First-principles data

formula	space group	system	method	result
indium gallium arsenide (InGaAs₂)	Pmn2₁	(100) slab, 4.2 Å thin film	HSEsol	ionization potential 5.7 eV
Rh-Al compound Rh₂Al₅	P6₃/mmc	neutral Rh monovacancy (9-fold site), simulation box of 28 atoms	DFT-PBEsol	density of states within about 0.4 eV of the Fermi level 0.221 states/eV per atom
W-Mo compound W₂Mo	Fmmm	(001) slab, 6.7 Å thin film	DFT-PBEsol	work function 5.0 eV
(100)-oriented Cd₂SSe surface	Pmn2₁	8.4 Å thin film	DFT-r2SCAN	ionization potential 6.1 eV